Calculated properties

* CH3CHOH adsorbed on Rh(111) precovered with 3.0 PF3 per nm², 1.01 nm² cell: rev-vdW-DF2 shortest bond from adsorbate C to surface Rh 2.08 Å, shortest bond from adsorbate O to surface Rh 2.25 Å, longest C-H bond length within the adsorbate 1.11 Å, C-C bond length within the adsorbate 1.51 Å, C-O bond length within the adsorbate 1.46 Å, O-H bond length within the adsorbate 0.98 Å